Relaxed structures from a DFT study of interstitial C near the interface of SiO2 on 4H-SiC(1-100)

They can include metastable forms and reference structures, such as a clean host or a free molecule. Learned potentials proposed many of the starting structures, and made any amorphous part.

A periodic cell (C81H4O69Si112, charge +2), relaxed in r2SCAN:
266
Lattice="12.3112 0 0 0 10.0772 0 -0.1149 0.7693 25.09" pbc="T T T"
Si 7.625 5.171 0.181
Si 4.532 5.282 0.17
C 7.762 7.075 0.2
C 1.491 7.182 0.235
C 4.605 7.194 0.154
H 3.033 10.032 0.172
Si 10.751 5.145 0.342
Si 1.481 5.292 0.303
C 10.744 7.038 0.37
Si 6.163 7.777 1.045
Si 6.096 2.696 1.132
Si 3.028 2.785 1.12
C 9.154 4.544 1.126
C 6.077 4.58 1.052
Si 3.055 7.764 1.122
Si 9.185 2.7 1.222
Si 12.296 2.653 1.151
C 12.302 4.538 1.169
C 3.035 4.678 1.182
Si 9.214 7.763 1.191
Si 12.283 7.762 1.177
C 3.042 9.633 1.197
C 12.234 9.64 1.19
C 6.167 9.659 1.157
C 9.192 9.657 1.177
Si 1.496 0.197 2.034
Si 4.592 0.207 2.013
C 1.526 2.089 2.032
C 4.551 2.104 2.005
Si 7.664 0.193 2.081
Si 10.723 0.189 2.087
C 7.632 2.089 2.068
C 10.745 2.083 2.071
Si 6.11 5.221 2.866
Si 9.181 5.215 2.906
Si 12.282 5.203 2.938
Si 3.043 5.253 2.939
C 3.051 7.141 2.918
C 6.148 7.12 2.852
C 9.207 7.111 2.948
C 12.285 7.103 2.942
Si 1.509 2.709 3.81
Si 4.567 2.713 3.79
Si 7.648 2.709 3.821
Si 10.742 2.706 3.826
C 1.508 4.598 3.841
C 4.584 4.603 3.803
C 7.644 4.596 3.8
C 10.728 4.593 3.815
Si 1.51 7.749 3.815
Si 7.663 7.739 3.801
Si 10.747 7.734 3.827
Si 4.602 7.755 3.771
C 1.496 9.637 3.823
C 4.592 9.643 3.803
C 7.665 9.627 3.846
C 10.735 9.623 3.853
Si 3.043 0.186 4.687
Si 6.12 0.189 4.697
Si 9.201 0.183 4.722
Si 12.276 0.186 4.716
C 3.039 2.082 4.701
C 6.106 2.083 4.695
C 9.199 2.081 4.712
C 12.278 2.083 4.722
Si 1.499 5.228 5.605
Si 4.584 5.23 5.569
Si 7.657 5.229 5.572
Si 10.736 5.227 5.585
C 1.505 7.122 5.61
C 4.594 7.126 5.571
C 7.665 7.12 5.591
C 10.745 7.117 5.611
Si 3.031 2.707 6.46
Si 6.113 2.706 6.453
Si 9.204 2.708 6.471
Si 12.27 2.708 6.488
C 3.046 4.597 6.49
C 6.116 4.593 6.461
C 9.203 4.596 6.48
C 12.263 4.596 6.506
Si 3.053 7.743 6.467
Si 6.129 7.748 6.46
Si 9.206 7.744 6.479
Si 12.275 7.743 6.496
C 3.038 9.631 6.48
C 6.123 9.635 6.483
C 9.208 9.631 6.504
C 12.273 9.632 6.506
C 4.566 2.078 7.338
C 7.664 2.08 7.341
Si 4.578 10.26 7.343
C 1.495 2.079 7.377
C 10.732 2.088 7.409
Si 1.5 10.261 7.368
Si 7.667 10.263 7.356
Si 10.74 10.264 7.392
Si 6.12 5.228 8.212
Si 9.21 5.233 8.246
C 6.139 7.12 8.245
Si 3.046 5.226 8.259
Si 12.257 5.226 8.28
C 3.057 7.118 8.268
C 9.212 7.122 8.273
C 12.269 7.118 8.3
Si 1.484 2.699 9.134
Si 4.562 2.706 9.077
Si 7.668 2.71 9.084
C 7.657 4.596 9.088
Si 1.513 7.739 9.147
Si 4.613 7.737 9.126
Si 7.675 7.751 9.137
C 4.583 9.622 9.126
C 7.676 9.633 9.144
Si 10.718 2.717 9.181
C 1.489 4.585 9.156
C 4.602 4.593 9.152
C 10.718 4.607 9.23
Si 10.728 7.745 9.188
C 1.494 9.628 9.166
C 10.741 9.635 9.191
C 6.113 2.063 9.898
C 3.025 2.052 10.007
Si 3.049 10.227 10.009
Si 6.125 10.252 9.975
C -0.041 2.086 10.091
C 9.159 2.079 10.066
Si -0.037 10.253 10.076
Si 9.199 10.271 10.054
Si 7.665 5.253 10.81
Si 1.497 5.226 10.909
Si 4.646 5.236 10.926
C 1.529 7.116 10.937
C 4.66 7.119 10.925
C 7.689 7.138 10.934
Si 10.717 5.261 11.033
C 10.714 7.15 11.03
Si 6.088 2.699 11.578
Si 3.081 2.726 11.712
C 3.06 4.576 11.744
Si 9.168 2.7 11.841
Si 12.192 2.76 11.829
C 6.209 4.581 11.811
C 9.111 4.556 11.791
Si -0.014 7.727 11.832
Si 3.114 7.673 11.785
Si 6.178 7.79 11.822
C 3.073 9.569 11.808
C 6.135 9.66 11.755
C -0.026 4.627 11.933
Si 9.167 7.819 11.893
C -0.035 9.607 11.899
C 9.198 9.709 11.864
C 4.591 2.067 12.532
Si 4.608 10.248 12.647
C 1.524 2.022 12.679
C 7.485 2.125 12.668
C 10.711 2.084 12.729
Si 1.553 10.101 12.694
Si 7.61 10.308 12.697
Si 10.742 10.277 12.815
O 8.684 4.841 13.194
O 3.298 6.892 13.244
O 0.059 7.05 13.334
Si 3.109 5.284 13.438
Si 7.09 4.614 13.489
O 6.383 7.475 13.455
O 8.956 7.54 13.523
Si 0.177 5.451 13.642
H 10.697 2.492 13.751
O 6.811 2.924 13.932
C 1.419 2.285 13.985
Si 4.906 2.885 14.084
H 4.635 9.848 14.068
O 4.296 4.41 14.192
O 1.682 5.056 14.171
O 1.715 9.691 14.236
O 7.576 9.707 14.209
Si 7.644 8.072 14.369
O 10.825 9.838 14.383
O 11.476 5.047 14.82
O 6.731 5.235 14.897
O 1.248 2.421 15.104
O 4.363 2.12 15.367
O 2.772 7.713 15.749
Si 1.739 8.965 15.699
Si 11.181 9.422 15.926
O 7.642 7.81 15.959
O 0.212 8.498 15.965
Si 11.358 4.681 16.406
Si 6.148 5.238 16.423
O 5.076 6.441 16.449
O 11.033 3.098 16.494
O 9.932 8.706 16.607
O 2.269 10.101 16.733
O 11.564 0.63 16.799
Si 4.207 2.86 16.843
Si 3.98 7.545 16.844
O 5.491 3.822 16.857
O 2.93 3.827 16.989
O 4.616 9.049 17.045
O 10.125 5.472 17.063
O 0.473 4.931 17.163
O 7.427 5.278 17.341
Si 8.499 8.367 17.279
Si 11.7 2.035 17.526
Si 3.587 10.159 17.702
O 4.174 1.589 17.83
O 0.93 2.432 17.821
Si 1.561 3.924 17.859
O 7.763 9.651 17.981
Si 8.836 5.546 18.054
O 3.261 7.135 18.231
O 8.704 7.156 18.366
O 10.985 2.117 18.953
O 8.956 4.372 19.172
O 3.211 9.629 19.177
O 1.92 4.358 19.364
Si 8.037 10.22 19.525
Si 3.353 8.05 19.578
O 9.608 9.788 19.61
O 7.923 1.803 19.795
O 4.842 7.812 20.134
Si 8.595 3.258 20.346
O 11.707 8.164 20.336
O 2.1 7.656 20.48
O 7.033 9.336 20.494
Si 11.297 2.165 20.552
Si 10.688 9.379 20.746
O 0.241 3.092 20.945
Si 1.257 4.348 20.851
O 0.433 5.742 21.016
O 11.554 0.645 21.055
O 9.936 2.808 21.141
Si 0.624 7.353 21.065
Si 6.128 8.083 21.08
O 6.946 6.686 21.229
O 7.794 4.193 21.433
O 2.462 4.14 21.939
O 9.683 8.986 21.939
Si 7.808 5.659 22.162
O 9.248 6.435 22.35
O 5.492 8.337 22.536
O 0.612 7.887 22.576
Si 9.381 7.902 23.067
O 2.932 8.959 23.109
Si 2.753 4.504 23.489
Si 1.402 8.789 23.64
Si 4.469 8.93 23.612
O 7.31 5.476 23.708
O 0.766 10.303 23.681
O 4.957 10.496 23.737
O 4.101 5.417 23.754
O 7.641 0.903 23.854
O 10.491 0.874 23.886
O 1.462 5.416 23.897
O 8.002 8.251 23.901
H 10.692 5.493 24.024
O 10.657 8.137 24.046
Si 6.166 1.122 24.547
Si 11.981 1.038 24.557
Si 9.066 1.209 24.593
O 2.861 3.258 24.567
O 5.955 2.731 24.745
O -0.092 2.657 24.764
O 9.076 2.831 24.813

A periodic cell (C81H4O69Si112, charge -2), relaxed in r2SCAN:
266
Lattice="12.3112 0 0 0 10.0772 0 -0.1149 0.7693 25.09" pbc="T T T"
C 4.61 7.187 0.15
Si 7.629 5.163 0.179
Si 4.532 5.273 0.166
C 7.767 7.068 0.2
C 1.494 7.179 0.232
H 3.039 10.022 0.165
Si 10.752 5.138 0.347
Si 1.482 5.288 0.309
C 10.747 7.03 0.371
C 6.079 4.571 1.039
Si 6.1 2.687 1.129
Si 3.031 2.776 1.111
C 9.155 4.535 1.119
Si 3.06 7.757 1.129
Si 6.168 7.767 1.053
Si 12.299 2.644 1.151
Si 9.187 2.69 1.221
C 12.304 4.53 1.165
C 3.038 4.671 1.173
Si 9.218 7.752 1.199
Si 12.285 7.754 1.184
C 3.047 9.624 1.188
C 9.195 9.647 1.173
C 12.237 9.633 1.185
C 6.171 9.65 1.151
Si 1.503 0.188 2.037
Si 4.596 0.197 2.018
C 1.534 2.081 2.013
C 4.555 2.096 1.988
Si 7.667 0.183 2.089
Si 10.727 0.18 2.094
C 7.633 2.08 2.057
C 10.747 2.075 2.059
C 6.152 7.11 2.844
Si 3.048 5.243 2.943
Si 6.113 5.21 2.872
Si 9.182 5.204 2.916
Si 12.285 5.193 2.947
C 3.057 7.131 2.909
C 9.21 7.101 2.943
C 12.289 7.095 2.936
Si 1.519 2.698 3.806
Si 4.572 2.702 3.79
Si 7.648 2.697 3.825
Si 10.746 2.694 3.829
C 1.514 4.588 3.829
C 4.588 4.593 3.793
C 7.644 4.586 3.792
C 10.73 4.582 3.807
Si 1.516 7.739 3.824
Si 4.606 7.745 3.782
Si 7.665 7.727 3.814
Si 10.75 7.724 3.839
C 1.504 9.627 3.809
C 4.597 9.633 3.791
C 7.668 9.616 3.838
C 10.739 9.613 3.844
Si 3.051 0.176 4.696
Si 6.122 0.178 4.71
Si 9.204 0.172 4.733
Si 12.285 0.175 4.721
C -0.02 2.072 4.689
C 3.048 2.072 4.68
C 6.105 2.073 4.681
C 9.199 2.07 4.692
Si 1.506 5.216 5.615
Si 4.589 5.218 5.582
Si 7.656 5.214 5.59
Si 10.736 5.213 5.6
C 1.512 7.11 5.595
C 4.599 7.114 5.559
C 7.665 7.108 5.582
C 10.746 7.105 5.601
Si -0.026 2.692 6.476
Si 3.044 2.694 6.464
Si 6.112 2.692 6.467
Si 9.205 2.691 6.475
C 3.052 4.586 6.48
C 6.116 4.581 6.459
C 9.201 4.582 6.471
C 12.27 4.584 6.487
Si -0.03 7.731 6.505
Si 3.059 7.732 6.479
Si 6.13 7.736 6.478
Si 9.206 7.732 6.495
C -0.027 9.618 6.485
C 3.048 9.619 6.463
C 6.125 9.623 6.472
C 9.21 9.619 6.492
C 1.515 2.068 7.342
C 4.567 2.069 7.335
C 7.656 2.068 7.317
C 10.753 2.072 7.338
Si 1.512 10.251 7.377
Si 4.582 10.251 7.362
Si 7.668 10.254 7.376
Si 10.75 10.252 7.394
Si 6.119 5.209 8.246
C 6.136 7.105 8.237
Si 3.052 5.213 8.28
Si 9.202 5.212 8.271
Si 12.258 5.21 8.29
C -0.036 7.103 8.277
C 3.061 7.106 8.252
C 9.207 7.106 8.259
Si 1.502 2.681 9.132
Si 4.566 2.692 9.119
Si 7.671 2.685 9.105
Si 10.742 2.688 9.136
C 1.495 4.573 9.136
C 7.652 4.58 9.096
Si 1.516 7.731 9.15
Si 4.613 7.726 9.146
C 1.508 9.616 9.145
C 4.588 9.611 9.118
C 7.676 9.619 9.134
C 4.596 4.582 9.16
C 10.721 4.586 9.199
Si 7.671 7.738 9.156
Si 10.729 7.729 9.191
C 10.754 9.613 9.16
C 6.101 2.067 9.912
C 9.21 2.065 9.929
C 3.029 2.049 10.019
C -0.018 2.076 9.997
Si 3.056 10.228 10.029
Si 6.133 10.265 10.001
Si -0.031 10.256 10.075
Si 9.218 10.273 10.057
Si 1.483 5.204 10.916
Si 7.645 5.208 10.87
C 1.526 7.101 10.914
C 4.647 7.094 10.923
C 7.673 7.109 10.923
Si 4.646 5.193 10.982
Si 10.698 5.211 11.043
C 10.715 7.107 10.988
Si 6.183 2.63 11.69
C 6.126 9.648 11.745
Si 9.217 2.595 11.785
Si 3.018 2.68 11.801
Si 12.195 2.669 11.81
C 9.1 4.496 11.798
C 3.032 4.563 11.755
Si -0.024 7.735 11.799
Si 3.102 7.689 11.78
Si 6.164 7.798 11.811
C 3.075 9.574 11.806
C 9.233 9.623 11.821
C 6.197 4.539 11.854
C -0.044 4.597 11.897
Si 9.175 7.785 11.867
C -0.01 9.587 11.864
C 7.667 2.005 12.426
C 10.73 2.008 12.558
C 4.583 2.076 12.586
Si 7.676 10.345 12.624
C 1.463 2.028 12.692
Si 1.548 10.199 12.687
Si 4.62 10.267 12.662
Si 10.749 10.318 12.752
O 8.658 4.737 13.202
O 3.246 6.907 13.234
O -0.006 7.048 13.293
Si 3.025 5.297 13.443
O 6.34 7.507 13.437
O 8.943 7.459 13.488
Si 7.069 4.437 13.59
Si 0.108 5.446 13.586
C 1.09 2.459 14.087
H 0.135 3.014 14.14
O 7.63 9.675 14.14
H 4.636 9.795 14.063
Si 4.806 2.928 14.173
O 1.594 5.129 14.181
O 1.709 9.63 14.199
O 4.127 4.452 14.279
Si 7.641 8.056 14.304
O 10.837 9.764 14.331
O 6.383 3.17 14.407
O 11.409 5.124 14.81
O 6.844 5.445 14.873
O 1.622 2.16 15.129
O 4.229 2.124 15.44
Si 1.738 8.986 15.666
O 2.793 7.746 15.752
O 7.662 7.848 15.928
Si 11.191 9.428 15.861
O 0.221 8.503 15.989
Si 6.151 5.268 16.334
Si 11.322 4.714 16.362
O 11.024 3.131 16.484
O 5.116 6.515 16.461
O 9.965 8.737 16.641
O 11.562 0.645 16.757
Si 4.154 2.918 16.844
Si 4.003 7.596 16.823
O 2.238 10.077 16.776
O 5.419 3.915 16.881
O 2.907 3.923 17.048
O 10.094 5.487 17.061
O 4.617 9.108 17.085
O 0.417 4.974 17.17
Si 8.506 8.388 17.221
O 7.38 5.273 17.359
Si 11.706 2.048 17.464
Si 3.562 10.22 17.7
Si 1.518 3.972 17.837
O 4.107 1.661 17.891
O 0.906 2.473 17.861
Si 8.793 5.573 18.013
O 7.765 9.667 17.969
O 3.276 7.172 18.222
O 8.676 7.184 18.345
O 10.973 2.1 18.912
O 8.937 4.41 19.17
O 3.213 9.67 19.199
O 1.859 4.418 19.362
Si 3.345 8.088 19.55
Si 8.021 10.233 19.492
O 9.589 9.813 19.63
O 7.899 1.818 19.78
O 4.817 7.83 20.165
Si 8.581 3.279 20.305
O 11.7 8.185 20.341
Si 11.281 2.176 20.497
O 2.092 7.67 20.465
O 7.023 9.353 20.489
Si 10.679 9.401 20.74
Si 1.221 4.37 20.837
O 0.207 3.112 20.942
O 11.545 0.667 21.049
O 9.92 2.815 21.102
O 0.405 5.767 21.052
Si 0.623 7.374 21.055
Si 6.121 8.099 21.069
O 6.942 6.7 21.228
O 7.786 4.197 21.428
O 2.432 4.149 21.931
O 9.691 8.993 21.947
Si 7.806 5.665 22.147
O 9.249 6.439 22.336
O 5.512 8.345 22.545
O 0.619 7.908 22.569
Si 9.387 7.901 23.063
O 2.941 8.961 23.111
Si 2.739 4.51 23.477
Si 1.409 8.791 23.645
Si 4.478 8.926 23.617
O 4.092 5.421 23.74
O 7.316 5.482 23.697
O 0.776 10.307 23.682
O 4.96 10.497 23.735
O 7.646 0.893 23.851
O 10.494 0.865 23.885
O 1.455 5.423 23.895
O 8.011 8.245 23.899
H 10.693 5.496 24.025
O 10.663 8.124 24.043
O 2.859 3.26 24.548
Si 11.984 1.033 24.561
Si 6.172 1.113 24.552
Si 9.07 1.198 24.598
O 5.963 2.724 24.733
O -0.093 2.653 24.754
O 9.078 2.821 24.805

A periodic cell (C81H4O69Si112), relaxed in r2SCAN:
266
Lattice="12.3112 0 0 0 10.0772 0 -0.1149 0.7693 25.09" pbc="T T T"
Si 7.634 5.163 0.182
Si 4.542 5.273 0.17
C 7.773 7.067 0.208
C 1.504 7.179 0.238
C 4.619 7.187 0.157
H 3.052 10.022 0.173
Si 10.762 5.137 0.346
Si 1.492 5.289 0.312
C 10.755 7.029 0.37
C 6.088 4.57 1.049
Si 6.11 2.686 1.136
Si 3.042 2.776 1.116
C 9.165 4.534 1.124
Si 3.07 7.756 1.131
Si 6.176 7.766 1.056
Si -0.002 2.646 1.156
Si 9.197 2.69 1.224
C 0.002 4.531 1.172
C 3.048 4.67 1.181
Si 9.227 7.752 1.2
Si 12.294 7.755 1.182
C 3.058 9.624 1.197
C 6.182 9.649 1.159
C 9.206 9.647 1.179
C 12.248 9.633 1.191
Si 1.514 0.187 2.038
Si 4.607 0.197 2.021
C 1.544 2.08 2.024
C 4.565 2.095 2.001
Si 7.678 0.182 2.09
Si 10.737 0.179 2.094
C 7.645 2.079 2.067
C 10.758 2.074 2.068
Si 3.06 5.242 2.945
Si 6.124 5.209 2.873
Si 9.193 5.203 2.914
Si 12.296 5.193 2.946
C -0.012 7.093 2.941
C 3.068 7.129 2.917
C 6.162 7.108 2.854
C 9.221 7.099 2.949
Si 1.53 2.697 3.808
Si 4.584 2.7 3.795
Si 7.662 2.696 3.828
Si 10.758 2.693 3.83
C 1.525 4.586 3.838
C 4.6 4.591 3.804
C 7.657 4.584 3.8
C 10.741 4.58 3.814
Si 1.528 7.737 3.821
Si 4.618 7.743 3.782
Si 7.677 7.725 3.813
Si 10.762 7.722 3.836
C 1.516 9.625 3.817
C 4.609 9.631 3.802
C 7.681 9.614 3.846
C 10.75 9.611 3.851
Si -0.014 0.173 4.717
Si 3.062 0.174 4.695
Si 6.136 0.176 4.71
Si 9.216 0.17 4.731
C -0.008 2.07 4.702
C 3.058 2.07 4.696
C 6.12 2.07 4.693
C 9.214 2.067 4.706
Si 1.519 5.214 5.613
Si 4.603 5.215 5.583
Si 7.67 5.212 5.587
Si 10.748 5.211 5.596
C 1.525 7.108 5.603
C 4.611 7.111 5.57
C 7.679 7.105 5.591
C 10.759 7.102 5.608
Si -0.013 2.692 6.474
Si 3.056 2.692 6.469
Si 6.13 2.69 6.466
Si 9.22 2.689 6.477
C -0.029 4.581 6.497
C 3.065 4.583 6.492
C 6.132 4.578 6.47
C 9.215 4.58 6.482
Si -0.018 7.727 6.498
Si 3.072 7.729 6.476
Si 6.144 7.732 6.476
Si 9.219 7.728 6.491
C -0.013 9.615 6.493
C 3.06 9.617 6.475
C 6.14 9.62 6.483
C 9.224 9.615 6.5
C 4.585 2.065 7.342
C 7.677 2.064 7.337
C 1.519 2.064 7.366
C 10.772 2.068 7.359
Si 1.524 10.246 7.371
Si 4.598 10.247 7.359
Si 7.683 10.248 7.374
Si 10.765 10.245 7.386
Si 6.138 5.206 8.243
C 6.152 7.101 8.247
Si 3.069 5.209 8.277
Si 9.213 5.209 8.267
Si 12.271 5.208 8.283
C -0.024 7.099 8.284
C 3.074 7.103 8.263
C 9.221 7.101 8.268
Si 1.514 2.682 9.136
Si 4.599 2.692 9.105
Si 7.686 2.682 9.107
Si 10.755 2.692 9.133
C 1.504 4.569 9.147
C 7.67 4.576 9.114
Si 1.528 7.723 9.143
Si 4.629 7.72 9.145
C 4.604 9.607 9.128
C 7.692 9.613 9.145
C 4.615 4.579 9.169
C 10.735 4.583 9.213
Si 7.685 7.73 9.156
Si 10.742 7.719 9.184
C 1.521 9.613 9.157
C 10.771 9.605 9.165
C 6.123 2.062 9.929
C 3.049 2.044 10.01
C 9.243 2.051 9.955
Si 3.076 10.22 10.02
Si 6.147 10.259 10.004
Si 9.231 10.25 10.046
C -0.011 2.065 10.059
Si -0.016 10.233 10.063
Si 1.501 5.209 10.906
Si 7.654 5.21 10.879
C 1.533 7.101 10.921
C 4.663 7.093 10.933
C 7.686 7.109 10.934
Si 4.675 5.197 10.979
Si 10.699 5.213 11.04
C 10.724 7.102 11
Si 6.206 2.632 11.698
Si 9.174 2.608 11.748
Si 3.123 2.715 11.73
Si 12.204 2.733 11.804
C 9.109 4.493 11.819
C 3.046 4.571 11.752
Si -0.017 7.707 11.805
Si 3.117 7.675 11.774
Si 6.178 7.792 11.825
C 3.095 9.567 11.812
C 6.142 9.646 11.756
C 9.255 9.626 11.828
C 6.215 4.534 11.872
C -0.031 4.601 11.914
Si 9.18 7.772 11.879
C -0.011 9.583 11.877
C 7.683 2.002 12.464
C 4.602 2.078 12.591
Si 7.683 10.335 12.641
C 1.541 2.01 12.667
C 10.742 2.037 12.663
Si 1.568 10.099 12.678
Si 4.643 10.264 12.675
Si 10.75 10.245 12.778
O 8.677 4.705 13.227
O 3.222 6.921 13.241
O 0.008 7.04 13.312
Si 3.034 5.313 13.441
O 6.348 7.5 13.449
O 8.952 7.46 13.5
Si 7.076 4.417 13.622
Si 0.115 5.439 13.615
H 10.644 2.464 13.671
C 1.357 2.283 13.959
O 7.648 9.666 14.148
H 4.643 9.814 14.082
Si 4.789 2.954 14.179
O 4.165 4.498 14.249
O 1.604 5.08 14.171
O 1.692 9.711 14.234
Si 7.643 8.045 14.328
O 6.366 3.142 14.429
O 10.833 9.82 14.363
O 11.405 5.043 14.796
O 6.862 5.423 14.898
O 1.081 2.441 15.055
O 4.015 2.199 15.376
O 2.764 7.768 15.749
Si 1.716 9.002 15.694
O 7.641 7.84 15.943
Si 11.163 9.435 15.906
O 0.198 8.518 15.978
Si 6.117 5.282 16.343
Si 11.245 4.697 16.373
O 5.085 6.535 16.413
O 10.935 3.114 16.508
O 9.935 8.72 16.63
O 11.527 0.652 16.787
Si 4.062 2.958 16.825
O 5.346 3.921 16.815
Si 3.987 7.617 16.82
O 2.211 10.135 16.754
O 2.816 3.959 17.027
O 9.99 5.482 16.993
O 4.586 9.138 17.049
O 0.325 4.982 17.192
Si 8.479 8.383 17.248
O 7.295 5.277 17.419
Si 11.64 2.057 17.51
Si 3.541 10.24 17.696
O 4.073 1.69 17.846
O 0.86 2.487 17.814
Si 1.445 3.999 17.862
Si 8.739 5.563 18.027
O 7.753 9.671 17.975
O 3.274 7.192 18.216
O 8.656 7.175 18.355
O 10.951 2.118 18.96
O 8.931 4.397 19.163
O 3.193 9.684 19.182
O 1.811 4.415 19.375
Si 8.015 10.238 19.507
Si 3.335 8.102 19.557
O 9.585 9.813 19.626
O 7.893 1.821 19.782
O 4.808 7.856 20.162
Si 8.564 3.28 20.321
O 11.688 8.192 20.349
O 2.074 7.68 20.451
O 7.016 9.358 20.492
Si 11.258 2.183 20.552
Si 10.664 9.402 20.753
Si 1.202 4.375 20.872
O 0.189 3.118 20.98
O 11.526 0.669 21.074
O 9.894 2.825 21.136
O 0.395 5.776 21.069
Si 0.611 7.384 21.066
Si 6.116 8.104 21.075
O 6.933 6.705 21.222
O 7.762 4.208 21.422
O 2.433 4.151 21.936
O 9.669 8.996 21.952
Si 7.792 5.672 22.15
O 9.239 6.44 22.34
O 5.513 8.344 22.55
O 0.621 7.919 22.577
Si 9.379 7.9 23.069
O 2.949 8.959 23.113
Si 2.749 4.507 23.484
Si 1.419 8.796 23.65
Si 4.484 8.928 23.623
O 4.101 5.417 23.747
O 7.308 5.485 23.702
O 0.79 10.313 23.69
O 4.967 10.497 23.744
O 7.655 0.894 23.857
O 10.506 0.865 23.891
O 1.464 5.421 23.901
O 8.007 8.247 23.91
H 10.703 5.491 24.025
O 10.66 8.124 24.044
Si 11.994 1.036 24.565
Si 6.181 1.113 24.555
Si 9.08 1.198 24.599
O 2.868 3.258 24.557
O 5.972 2.724 24.745
O -0.083 2.655 24.763
O 9.088 2.821 24.812
